DFT results

In3As2Sb (P3m1) / DFT (PBE) (remark: doubtful: it includes the strain energy of another functional's geometry) / ΔH_f -0.17 eV per atom
WMoGe2Si2 (Amm2), superlattice, 1/1 stacking / DFT-LDA / ΔH_f -0.30 eV per atom
TaBiSr2O6 (Amm2) / DFT (PBEsol) / ΔH_f -2.44 eV per atom
PbSiCSn (Pmn21) / DFT (PBEsol) / ΔH_f 0.25 eV per atom
strontium titanium trioxide (P4mm) / MACE-MPA-0+D3(BJ) (machine-learned potential) / ΔH_f -3.39 eV per atom; vs experiment: SrTiO3 (Pm-3m): formation enthalpy -1672.4 kJ/mol (298 K)
CoFeB2 (Pmn21) / DFT-LDA (remark: doubtful: it includes the strain energy of another functional's geometry) / ΔH_f -0.50 eV per atom
indium(II) selenide, two-dimensional crystal / r2SCAN meta-GGA (remark: doubtful: it includes the strain energy of another functional's geometry) / ΔH_f -0.67 eV per atom
Pd2AuAgLi2O4 (Pmm2), superlattice, 2/2 stacking / DFT-LDA (remark: doubtful: it includes the strain energy of another functional's geometry) / ΔH_f -0.87 eV per atom
Sc2CsCAs (P4mm) / DFT (PBE) (remark: doubtful: it includes the strain energy of another functional's geometry) / ΔH_f -0.47 eV per atom
Lu2CsCAs (P4mm) / RPBE (remark: doubtful: it includes the strain energy of another functional's geometry) / ΔH_f -0.43 eV per atom
Cu2AgNi (P4/mmm) / DFT-LDA (remark: doubtful: it includes the strain energy of another functional's geometry) / ΔH_f 0.17 eV per atom
GaSrSi (Pmna), superlattice, 2/2 stacking / revPBE+D3(BJ) (remark: doubtful: it includes the strain energy of another functional's geometry) / ΔH_f -0.44 eV per atom
Zr2GeSiS2 (P-4m2) / r2SCAN meta-GGA (remark: doubtful: it includes the strain energy of another functional's geometry) / ΔH_f -1.35 eV per atom
SnZrSSe3 (P3m1), superlattice, 1/1 stacking / PBE+D3(BJ) / ΔH_f -0.93 eV per atom
SrCoO2 (P4/mmm) / DFT (PBE) / ΔH_f -1.81 eV per atom
ordered Hf0.5Zr0.5O2 (Pc) / r2SCAN meta-GGA (remark: doubtful: it includes the strain energy of another functional's geometry) / ΔH_f -3.86 eV per atom